DFT results

Crystal  Symmetry  System  Functional  Remark  Result
GaHgITe  -  Cd atom occupying a Ga lattice site (Cd$_{Ga}$) in a sheet, sublattice concentration 1/9  LDA  doubtful: the moment doesn't fit the electron count, so bands are partly filled on this k-mesh  net spin moment of the cell 0.500 μB; largest spin moment on one atom 0.105 μB
rock-salt OSr  -  W atom occupying a Sr lattice site (W$_{Sr}$), sublattice concentration 1/16  revTPSS  -  net spin moment of the cell 2 μB; largest spin moment on one atom 1.726 μB
Na2NiO2  Cmc21  Cr substituting for Ni, 1 in 6  PBEsol  -  net spin moment of the cell 4 μB; largest spin moment on one atom 2.878 μB
Sc$_2$Se$_3$  -  Pb atom occupying a Sc lattice site (Pb$_{Sc}$) in a sheet, sublattice concentration 1/14  r²SCAN+rVV10  -  net spin moment of the cell 1 μB; largest spin moment on one atom 0.148 μB
AlClO  -  neutral Cl vacancy (V$_{Cl}$) in a sheet, cell size N$_{atoms}$ = 24  PBEsol  -  net spin moment of the cell 1 μB; largest spin moment on one atom 0.136 μB
Lu$_2$O$_7$Si$_2$  C2/m  Rh atom occupying a Si lattice site (Rh$_{Si}$), x_Rh = 25%  TASK  -  net spin moment of the cell 1 μB; largest spin moment on one atom 0.583 μB
O$_7$V$_2$Zr  Pa-3  W atom occupying a Zr lattice site (W$_{Zr}$), sublattice concentration 1/4  PBEsol  doubtful  net spin moment of the cell 0.500 μB; largest spin moment on one atom 0.092 μB
Ba$_2$BrCIN$_2$  Cm  neutral C-on-Br antisite defect (C$_{Br}$), cell size N$_{atoms}$ = 28  TASK  -  net spin moment of the cell 3 μB
alpha-Fe  -  substitutional Ag impurity (Ag$_{Fe}$), sublattice concentration 1/32  r²SCAN  doubtful  net spin moment of the cell 82.33 μB
GaIn$_3$S$_3$Se  Pm  neutral In vacancy (V$_{In}$) (next to 1 In, 2 S and 1 Se), cell size N$_{atoms}$ = 32  r²SCAN  -  net spin moment of the cell 1 μB; largest spin moment on one atom 0.492 μB
Cl$_2$Cu$_2$O$_5$Te$_2$  P-4  S atom occupying a Cl lattice site (S$_{Cl}$), x_S = 25%  mBJ  not the ground state  net spin moment of the cell 2.999 μB; largest spin moment on one atom 0.742 μB
Sr2MnPt7P3  F222  B substituting for P (4-fold site), 1 in 6  HSE06  -  net spin moment of the cell 9.889 μB; largest spin moment on one atom 4.503 μB
CdCl$_6$IrRb  P312  neutral F interstitial (F$_{i}$), cell size N$_{atoms}$ = 27  r²SCAN  -  net spin moment of the cell 1 μB; largest spin moment on one atom 0.246 μB
zinc-blende BeS  -  Co atom occupying a Be lattice site (Co$_{Be}$), sublattice concentration 1/27  WC  -  net spin moment of the cell 3 μB; largest spin moment on one atom 2.078 μB
alpha-CdP$_2$  -  Fe atom occupying a P lattice site (Fe$_{P}$) (site 1 of 2), sublattice concentration 1/16  PBEsol  -  net spin moment of the cell 3 μB; largest spin moment on one atom 2.437 μB
Al$_2$SiTe  I-42d  Ge atom occupying an Al lattice site (Ge$_{Al}$), sublattice concentration 1/16  TASK  doubtful  net spin moment of the cell 0.326 μB; largest spin moment on one atom 0.074 μB
Ca$_2$PbSrTe$_4$  P2/m  neutral H interstitial (H$_{i}$), cell size N$_{atoms}$ = 32  MVS  -  net spin moment of the cell 1 μB; largest spin moment on one atom 0.198 μB
hexagonal GdInO$_3$  -  Cd atom occupying an In lattice site (Cd$_{In}$), sublattice concentration 1/6  r²SCAN  -  net spin moment of the cell 41 μB; largest spin moment on one atom 6.749 μB
CaF$_5$Ti  C2/c  Pb atom occupying a Ti lattice site (Pb$_{Ti}$), x_Pb = 25%  r²SCAN  -  net spin moment of the cell 2 μB; largest spin moment on one atom 0.664 μB
O$_2$Si  I-42d  Au atom occupying a Si lattice site (Au$_{Si}$), sublattice concentration 1/16  TASK  -  net spin moment of the cell 0.999 μB; largest spin moment on one atom 0.245 μB
ilmenite-type GeMgO$_3$  R-3  As atom occupying a Ge lattice site (As$_{Ge}$), sublattice concentration 1/8  r²SCAN+rVV10  -  net spin moment of the cell 1 μB; largest spin moment on one atom 0.265 μB
zinc-blende SZn  -  Pd atom occupying a Zn lattice site (Pd$_{Zn}$), sublattice concentration 1/16  r²SCAN  -  net spin moment of the cell 2 μB; largest spin moment on one atom 0.874 μB
CsI$_4$In$_2$K  P2/m  neutral In vacancy (V$_{In}$) (site 2 of 2), cell size N$_{atoms}$ = 32  r²SCAN  -  net spin moment of the cell 1 μB; largest spin moment on one atom 0.172 μB
β-InSe  P63/mmc  Sc substituting for Se, 1 in 16  r²SCAN+rVV10  doubtful  net spin moment of the cell 0.334 μB; largest spin moment on one atom 0.232 μB
stannite Cu$_2$HgSe$_4$Sn  -  Cl atom occupying a Se lattice site (Cl$_{Se}$), sublattice concentration 1/16  r²SCAN  -  net spin moment of the cell 0.994 μB; largest spin moment on one atom 0.146 μB
Al$_3$GaIn$_2$P$_6$  P3m1  neutral In vacancy (V$_{In}$) (site 2 of 2), cell size N$_{atoms}$ = 36  MGGAC  doubtful: the moment doesn't fit the electron count, so bands are partly filled on this k-mesh  net spin moment of the cell 1.159 μB; largest spin moment on one atom 0.371 μB
CrI3  P-31m  neutral I vacancy, 24-atom cell  rVV10  -  net spin moment of the cell 19 μB; largest spin moment on one atom 3.343 μB
MgHg4Zn3S8  P3m1  neutral Hg vacancy (site 4 of 4), 48-atom cell  SCAN+rVV10  doubtful: the moment doesn't fit the electron count, so bands are partly filled on this k-mesh  net spin moment of the cell 0.517 μB; largest spin moment on one atom 0.145 μB
GeHf$_2$O$_8$Si  C2  In atom occupying a Hf lattice site (In$_{Hf}$) (site 1 of 2), sublattice concentration 1/4  AM05  -  net spin moment of the cell 1 μB; largest spin moment on one atom 0.092 μB
Sc7NiBr12  R-3  neutral Br vacancy (site 1 of 2), 40-atom cell  r²SCAN+rVV10  -  net spin moment of the cell 2.996 μB; largest spin moment on one atom 0.670 μB
LiMgN  F-43m  Cd atom occupying a Li lattice site (Cd$_{Li}$), sublattice concentration 1/16  MS2  doubtful  net spin moment of the cell 0.185 μB; largest spin moment on one atom 0.012 μB
GeS2  Pc  B substituting for Ge (site 5 of 6), 1 in 12  mTASK  -  net spin moment of the cell 1 μB; largest spin moment on one atom 0.231 μB